DFT results

unsupported 12-cation-layer (101) slab cleaved from ferroelectric o-ZrO$_2$ (Pca21), polar axis c, bare, faces named by its polarization as cut / r2SCAN+rVV10 (remark: not checked against measurements; the film left that phase as it relaxed, and what it became depends on the search) / mean bond length in cation layer 7 (counted from the polarization's positive face) 2.152 Å / mean bond length in cation layer 8 (counted from the polarization's positive face) 2.155 Å / mean bond length in cation layer 9 (counted from the polarization's positive face) 2.141 Å / mean bond length in cation layer 10 (counted from the polarization's positive face) 2.144 Å / mean bond length in cation layer 11 (counted from the polarization's positive face) 2.106 Å / mean bond length in cation layer 12 (counted from the polarization's positive face) 2.081 Å
unsupported 10-cation-layer (101) slab cleaved from ferroelectric o-Hf$_{0.5}$Zr$_{0.5}$O$_2$ (Pca21), polar axis c, Hf and Zr in alternate planes, bare / r2SCAN+rVV10 (remark: not checked against measurements) / mean bond length in cation layer 7 (counted from the polarization's positive face) 2.123 Å / mean bond length in cation layer 8 (counted from the polarization's positive face) 2.131 Å / mean bond length in cation layer 9 (counted from the polarization's positive face) 2.107 Å / mean bond length in cation layer 10 (counted from the polarization's positive face) 2.060 Å
a free-standing (101) film of 8 cation layers cut from polar orthorhombic (Pca21) HfO2, polar axis c, 1×2 cell, with 1 × (OH⁻ added on the positive face and H⁺ added on the negative face) per 73 Å² cell / r2SCAN+rVV10 (remark: not checked against measurements) / mean bond length in cation layer 7 (counted from the polarization's positive face) 2.113 Å / mean bond length in cation layer 8 (counted from the polarization's positive face) 2.066 Å